Calculated properties

When Nb2BeBP in Pmm2 is calculated with r²SCAN, the density is 6.30 g/cm³, the energy above competing phases is 150 meV/atom, the cohesive energy is 5.97 eV/atom and the states at Fermi level is 0.17 per eV per atom.
We ran a relaxation time of 10 fs in r2SCAN with spin-orbit coupling on ScOCl in Pmmn (temperature: 600, doping: 21) and found that its peak power factor with electrons at 600 K for 10 fs is 36.0 μW/(cm K²) and its peak power factor with holes at 600 K for 10 fs is 43.8 μW/(cm K²).
When Zr3Fe8In in P-4m2 is calculated with r²SCAN, the density is 7.84 g/cm³, the energy above competing phases is 12 meV/atom, the cohesive energy is 4.90 eV/atom and the states at Fermi level is 0.52 per eV per atom.
We ran r²SCAN on ThIn in Pnma and found that its density is 9.48 g/cm³, its cohesive energy is 4.56 eV/atom and its states at Fermi level is 0.989 per eV per atom.
When Li₂₅Lu₆Ir₅ in P4/mmm (wavelength: 633, thickness: 10) is calculated with r2SCAN, for the best-conducting or the mean polarisation (remark: above a zero of ε1 at 4.15 eV that is too damped to count), the energy of the lowest plasmon for the best-conducting or the mean polarisation is 10.40 eV.
We ran PBEsol on YMg₂Ru₂ in I4/mmm and found that its density is 6.51 g/cm³ and its states at Fermi level is 0.90 per eV per atom.
When Na₃VO₄ (sodium orthovanadate) in C2 is calculated with r²SCAN, the formation energy is -2.30 eV/atom. Measurements on Na3VO4 (phase not stated) find a formation enthalpy of -420 kcal/mol (298 K).
When NaSr₂SbS₄ in Cm is calculated with r2SCAN+rVV10, the formation energy is -1.64 eV/atom.
We ran HSE06 on Na2BeTiO4 in Pc and found that its theoretical band gap is 6.07 eV.
When ZrIrSn in P-62m (wavelength: 633, thickness: 10) is calculated with r2SCAN+rVV10, the least plasma energy over polarisations is 0.82 eV, the reflectance at 633 nm is 48 %, the plasmonic quality −ε1/ε2 at 633 nm is 0.00, the lightness L* is 76, the redness a* is 0.00 and the yellowness b* is -2.
We ran r2SCAN+rVV10 on La₃CdCl₃ in Pm-3m and found that its theoretical band gap is 0.00 eV.
We ran r2SCAN+U on NiCoTi₂O₆ in R3 and found that its volume is 10.2 Å³/atom.